Calculated properties

Q: What does PET-OMat-S (machine-learned potential) give for NiPtIr₂Si₄ [Amm2]?
A: The lowest optical phonon frequency at Γ (imaginary shown as negative) is 87.82 cm^-1.

Q: What does PBEsol give for Fe3CoNi8 [Cmmm] (+0.5% biaxial strain in the (001) plane)?
A: The atomic volume is 10.6 Å³ per atom.

Q: What does PBEsol give for LaY2Co4Ga2 [C2/m]?
A: The total magnetic moment per atom is 0.08 μ_B/atom.

Q: What does mTASK give for lithium pertechnetate [Cmcm] (remark: doubtful)?
A: The directionally averaged hole effective mass (harmonic mean) is 1.786 m0.

Task: estimate the HSE12s result for Pt₃ReY₂Si₄ [P4̄m2].
Answer: calculated E_gap 0.00 eV

Q: What does r2SCAN+D3(BJ) give for PtWTaS₆ [Cm] (remark: doubtful: the average over energy may be far from the value at the Fermi level itself, and can even change the other way)?
A: The electronic density of states near the Fermi level (within about 0.2 eV) is 0.381 states/eV per atom.

Task: estimate the PET-OMat-S (machine-learned potential) result for Ta₃B₄ [Immm] (+4.5% shear, axes [100] and [001]).
Answer: energy relative to the unstrained structure 13.55 meV per atom and shearing stress 9.349 GPa

Q: What does PBEsol+DMFT give for BiTiPb₂Se₆ [R3̄] (-2% equibiaxial strain in (0001))?
A: The maximum PM-phase persistent d-shell moment is 0.000 Bohr magnetons, the instantaneous d-shell moment (maximum over sites) is 1.476 Bohr magnetons and the m*/m_band is 1.008.

Q: What does LDA give for Pd₅Ni₅V₂ [Pmmm] (remark: doubtful: it includes the strain energy of another functional's geometry)?
A: The formation enthalpy is -0.15 eV per atom.

Task: estimate the BEEF-vdW result for CuZr₃P [Cmcm].
Answer: calculated E_gap 0.00 eV

Q: What does PET-OMat-S (machine-learned potential) give for NiAu₅P [P4/mmm]?
A: The modulus of rigidity (Hill average) is 21.33 GPa, the modulus of elasticity (Hill average) is 60.39 GPa, the C11 is 146.4 GPa, the C12 is 102.4 GPa, the C13 is 108.3 GPa and the C33 is 139.5 GPa.

Task: estimate the WC result for Fe₄CrV [F4̄3m] (remark: doubtful).
Answer: total magnetic moment per atom 1.51 μ_B/atom